First-principles data

crystal; space group; theory; result
Au2Pd3Ca8; Cmmm, no. 65; DFT-r2SCAN; "Ca 3d PDOS at EF (states/eV/Ca atom) 0.28; Pd 4d PDOS at EF (states/eV/Pd atom) 0.067; Au 5d PDOS at EF (states/eV/Au atom) 0.027"
WTi; Cmmm, no. 65; DFT-r2SCAN; "Ti 3d PDOS at EF (states/eV/Ti atom) 1.15; W 5d PDOS at EF (states/eV/W atom) 0.60"
Sn3As4; C2/m, no. 12; r²SCAN+rVV10; "Sn 5s PDOS at EF (states/eV/Sn atom) 0.12; Sn 5p PDOS at EF (states/eV/Sn atom) 0.19; As 4s PDOS at EF (states/eV/As atom) 0.032; As 4p PDOS at EF (states/eV/As atom) 0.27"
In2Pt8Mg; Immm, no. 71; DFT-r2SCAN; "Pt 5d PDOS at EF (states/eV/Pt atom) 0.82; In 5s PDOS at EF (states/eV/In atom) 0.049; In 5p PDOS at EF (states/eV/In atom) 0.24"
PtPdCa2; Fm-3m, no. 225; DFT-r2SCAN; "Ca 3d PDOS at EF (states/eV/Ca atom) 0.15; Pd 4d PDOS at EF (states/eV/Pd atom) 0.076; Pt 5d PDOS at EF (states/eV/Pt atom) 0.13"
Zr3Ni3Zn; Cmcm; DFT-r2SCAN; "Zr 4d PDOS at EF (states/eV/Zr atom) 1.19; Ni 3d PDOS at EF (states/eV/Ni atom) 0.60; Zn 3d PDOS at EF (states/eV/Zn atom) 0.015"
Ba2C2At; C2/c; r²SCAN+rVV10; "Ba 5d PDOS at EF (states/eV/Ba atom) 0.96; C 2p PDOS at EF (states/eV/C atom) 0.30; At 6p PDOS at EF (states/eV/At atom) 0.046"
Rh4Ge3As; Pm, no. 6; DFT-r2SCAN; "Rh 4d PDOS at EF (states/eV/Rh atom) 0.31; Ge 4s PDOS at EF (states/eV/Ge atom) 0.027; Ge 4p PDOS at EF (states/eV/Ge atom) 0.19; As 4s PDOS at EF (states/eV/As atom) 0.024; As 4p PDOS at EF (states/eV/As atom) 0.18"
MoVP; Pnma, no. 62; DFT-r2SCAN; "V 3d PDOS at EF (states/eV/V atom) 1.20; Mo 4d PDOS at EF (states/eV/Mo atom) 0.99; P 3p PDOS at EF (states/eV/P atom) 0.12"
silver tin diselenide (AgSnSe2); P4/mmm, no. 123; DFT-r2SCAN; "Ag 4d PDOS at EF (states/eV/Ag atom) 0.30; Sn 5s PDOS at EF (states/eV/Sn atom) 0.19; Sn 5p PDOS at EF (states/eV/Sn atom) 0.20; Se 4p PDOS at EF (states/eV/Se atom) 0.60"
Fe2NiP; I-4; DFT-r2SCAN; "Fe 3d PDOS at EF (states/eV/Fe atom) 0.71; Ni 3d PDOS at EF (states/eV/Ni atom) 0.49; P 3p PDOS at EF (states/eV/P atom) 0.17"
Zn2CoMg; I4/mmm, no. 139; DFT-r2SCAN; "Co 3d PDOS at EF (states/eV/Co atom) 0.47; Zn 3d PDOS at EF (states/eV/Zn atom) 0.005"
Ga2Zn4Ag5; C2/m, no. 12; DFT-r2SCAN; "Ag 4d PDOS at EF (states/eV/Ag atom) 0.046; Zn 3d PDOS at EF (states/eV/Zn atom) 0.006; Ga 4s PDOS at EF (states/eV/Ga atom) 0.10; Ga 4p PDOS at EF (states/eV/Ga atom) 0.39"
Y3BSe2; Fddd, no. 70; DFT-r2SCAN; "Y 4d PDOS at EF (states/eV/Y atom) 0.14; B 2p PDOS at EF (states/eV/B atom) 0.47; Se 4p PDOS at EF (states/eV/Se atom) 0.019"
In4CuBa; Cmcm, no. 63; DFT-r2SCAN; "Ba 5d PDOS at EF (states/eV/Ba atom) 0.37; Cu 3d PDOS at EF (states/eV/Cu atom) 0.078; In 5s PDOS at EF (states/eV/In atom) 0.080; In 5p PDOS at EF (states/eV/In atom) 0.27"
Ba2Ni2Zn; Immm; DFT-r2SCAN; "Ba 5d PDOS at EF (states/eV/Ba atom) 0.72; Ni 3d PDOS at EF (states/eV/Ni atom) 0.66; Zn 3d PDOS at EF (states/eV/Zn atom) 0.010"
AuPtLa2Ge4; Amm2, no. 38; DFT-r2SCAN; "La 5d PDOS at EF (states/eV/La atom) 0.42; La 4f PDOS at EF (states/eV/La atom) 0.10; Pt 5d PDOS at EF (states/eV/Pt atom) 0.22; Au 5d PDOS at EF (states/eV/Au atom) 0.10; Ge 4s PDOS at EF (states/eV/Ge atom) 0.049; Ge 4p PDOS at EF (states/eV/Ge atom) 0.26"
Zn2Pd2Mg2Sc; C2/m, no. 12; DFT-r2SCAN; "Sc 3d PDOS at EF (states/eV/Sc atom) 0.93; Pd 4d PDOS at EF (states/eV/Pd atom) 0.18; Zn 3d PDOS at EF (states/eV/Zn atom) 0.005"
Ti3Rh12Sn; P4/mmm; DFT-r2SCAN; "Ti 3d PDOS at EF (states/eV/Ti atom) 0.76; Rh 4d PDOS at EF (states/eV/Rh atom) 0.72; Sn 5s PDOS at EF (states/eV/Sn atom) 0.094; Sn 5p PDOS at EF (states/eV/Sn atom) 0.22"
La12Si6Bi; Im-3; DFT-r2SCAN; "La 5d PDOS at EF (states/eV/La atom) 1.08; La 4f PDOS at EF (states/eV/La atom) 0.092; Si 3p PDOS at EF (states/eV/Si atom) 0.14; Bi 6s PDOS at EF (states/eV/Bi atom) 0.016; Bi 6p PDOS at EF (states/eV/Bi atom) 0.043"
NbVAu; Cm; DFT-r2SCAN; "Nb 4d PDOS at EF (states/eV/Nb atom) 0.85; V 3d PDOS at EF (states/eV/V atom) 0.91; Au 5d PDOS at EF (states/eV/Au atom) 0.12"
Ni2SrSi2; Cmcm, no. 63; DFT-r2SCAN; "Sr 4d PDOS at EF (states/eV/Sr atom) 0.25; Ni 3d PDOS at EF (states/eV/Ni atom) 0.36; Si 3p PDOS at EF (states/eV/Si atom) 0.28"
SnInMg2La; I4mm, no. 107; DFT-r2SCAN; "La 5d PDOS at EF (states/eV/La atom) 1.46; La 4f PDOS at EF (states/eV/La atom) 0.16; In 5s PDOS at EF (states/eV/In atom) 0.13; In 5p PDOS at EF (states/eV/In atom) 0.51; Sn 5s PDOS at EF (states/eV/Sn atom) 0.090; Sn 5p PDOS at EF (states/eV/Sn atom) 0.32"
Rh4Y5Si10; P4/mbm, no. 127; DFT-r2SCAN; "Y 4d PDOS at EF (states/eV/Y atom) 0.51; Rh 4d PDOS at EF (states/eV/Rh atom) 0.34; Si 3p PDOS at EF (states/eV/Si atom) 0.25"
GaSc4C2As; P-6m2, no. 187; DFT-r2SCAN; "Sc 3d PDOS at EF (states/eV/Sc atom) 0.20; Ga 4s PDOS at EF (states/eV/Ga atom) 0.057; Ga 4p PDOS at EF (states/eV/Ga atom) 0.57; C 2p PDOS at EF (states/eV/C atom) 0.036; As 4s PDOS at EF (states/eV/As atom) 0.009; As 4p PDOS at EF (states/eV/As atom) 0.44"
Ru6TaZr5; Immm, no. 71; DFT-r2SCAN; "Zr 4d PDOS at EF (states/eV/Zr atom) 0.29; Ta 5d PDOS at EF (states/eV/Ta atom) 0.39; Ru 4d PDOS at EF (states/eV/Ru atom) 0.42"
La8GeSe7; Fm-3m, no. 225; r²SCAN+rVV10; "La 5d PDOS at EF (states/eV/La atom) 0.78; La 4f PDOS at EF (states/eV/La atom) 0.18; Ge 4s PDOS at EF (states/eV/Ge atom) 0.002; Ge 4p PDOS at EF (states/eV/Ge atom) 0.15; Se 4p PDOS at EF (states/eV/Se atom) 0.064"
CaRhIr2Ga4; R-3m; DFT-r2SCAN; "Ca 3d PDOS at EF (states/eV/Ca atom) 0.51; Rh 4d PDOS at EF (states/eV/Rh atom) 0.43; Ir 5d PDOS at EF (states/eV/Ir atom) 0.45; Ga 4s PDOS at EF (states/eV/Ga atom) 0.047; Ga 4p PDOS at EF (states/eV/Ga atom) 0.20"
RhPt2Cu; I4/mmm; DFT-r2SCAN; "Rh 4d PDOS at EF (states/eV/Rh atom) 1.74; Pt 5d PDOS at EF (states/eV/Pt atom) 0.93; Cu 3d PDOS at EF (states/eV/Cu atom) 0.24"
Th2BeSiC; P21/m; DFT-r2SCAN; "Th 6d PDOS at EF (states/eV/Th atom) 0.47; Th 5f PDOS at EF (states/eV/Th atom) 0.16; Si 3p PDOS at EF (states/eV/Si atom) 0.082; C 2p PDOS at EF (states/eV/C atom) 0.086"
Sn4Au3CaBa2; P-4m2, no. 115; DFT-r2SCAN; "Ba 5d PDOS at EF (states/eV/Ba atom) 0.33; Ca 3d PDOS at EF (states/eV/Ca atom) 0.35; Au 5d PDOS at EF (states/eV/Au atom) 0.11; Sn 5s PDOS at EF (states/eV/Sn atom) 0.045; Sn 5p PDOS at EF (states/eV/Sn atom) 0.60"
Mg2Ir2PdZn5; P4/mbm; DFT-r2SCAN; "Ir 5d PDOS at EF (states/eV/Ir atom) 0.49; Pd 4d PDOS at EF (states/eV/Pd atom) 0.27; Zn 3d PDOS at EF (states/eV/Zn atom) 0.010"